According to DFT-r2SCAN, the 197Au Mössbauer parameters of NiAuBi (F4̄3m, no. 216) has an Au Mössbauer ΔE_Q of 0.00 mm/s. At the DFT-r2SCAN level, the 197Au Mössbauer spectrum of ScCuAuGa (F-43m) shows an Au Mössbauer ΔE_Q of 0.00 mm/s.